Calculated properties

crystal, symmetry, method, density [g/cm³], energy above competing phases [meV/atom], cohesive energy [eV/atom], states at Fermi level [per eV per atom]
Au2TlSb2, "C2/m, no. 12", r²SCAN+rVV10, 11.09, 6, 3.18, 0.27
ZrW15C16, Fmm2, r2SCAN, 14.92, 85, 7.86, 0.25